DFT results

Task: estimate the r2SCAN+rVV10 result for Li2S·5H2O (Cmcm, No. 63).
Answer: hole density-of-states effective mass 15 mₑ, VB effective density of states at 300 K 1.5e+21 cm^-3 and energy separation between the two highest valence bands 0.00 eV

Task: estimate the r2SCAN+rVV10 result for IrV2S6 (P-1).
Answer: hole density-of-states effective mass 4.6 mₑ, VB effective density of states at 300 K 2.5e+20 cm^-3 and valence-band separation E_v1 − E_v2 within the VBM spin channel 0.07 eV

Task: estimate the r2SCAN+rVV10 result for CaAl2(NH2)8 (Pc, No. 7).
Answer: hole density-of-states effective mass 5.9 mₑ, VB effective density of states at 300 K 3.6e+20 cm^-3 and energy separation between the two highest valence bands 0.00 eV

Task: estimate the r2SCAN+rVV10 result for SrBi2Ta2O9 (Cmc21).
Answer: hole density-of-states effective mass 7.3 mₑ, VB effective density of states at 300 K 4.9e+20 cm^-3 and energy separation between the two highest valence bands 0.00 eV